DFT results

| Formula | Symmetry | Case | Theory | Remark | Total spin moment per cell [μ_B] | Maximum spin magnetic moment on a single atom [μ_B] |
|---|---|---|---|---|---|---|
| monoclinic GeSi₂N₄ | P2₁/m, #11 | neutral vacant nitrogen site (site 3 of 4), 28 atoms/cell | DFT-PBEsol | doubtful | 0.499 | 0.090 |
| demicheleite-(I) (BiSI) | - | selenium-on-iodine substitution, 1 out of 8 | r2SCAN+D3(BJ) | - | 0.999 | 0.485 |
| rhombohedral ordered Ga₁.₅Al₀.₅O₃ | R3, #146 | neutral vacant aluminum site, 40 atoms/cell | DFT (r2SCAN) | - | 3 | 0.527 |
| LuTlPI | - | sulfur-on-iodine substitution in a sheet, 25% S-doped | DFT-PBEsol | doubtful | 0.748 | 0.097 |